[r2SCAN meta-GGA] NaI2O4F3 [C2/m] (remark: without LO-TO splitting): top optical phonon = 858 cm⁻¹
[HSE06 hybrid DFT] Cs3Sb2I9 [R3m]: calculated band gap = 2.12 eV [measured: Cs3Sb2I9 (layered perovskite, P-3m1): band gap = 2.05 eV]
[r2SCAN meta-GGA] In2Se3 [Cm]: net moment = 0.00 μB per atom
[r2SCAN meta-GGA] Na2Ca2NF3 [R-3m, #166]: volume = 13.9 Å³ per atom
[r2SCAN meta-GGA] Si3P2 [C2/m]: volume = 23.1 Å³ per atom
[r2SCAN meta-GGA] HgZn(SCN)4 [I-4]: electronic permittivity by r2SCAN = 3.38
[r2SCAN meta-GGA] Pt7Sb [Fm-3m, #225]: net moment = 0.00 μB per atom
[r2SCAN meta-GGA] VW2B4 [Immm, #71]: width of the hyperbolic range of photon energy = 0.00 eV, chroma C* = 7, lightness L* = 81, redness a* = 1, yellowness b* = 7, least plasma energy over polarisations = 4.25 eV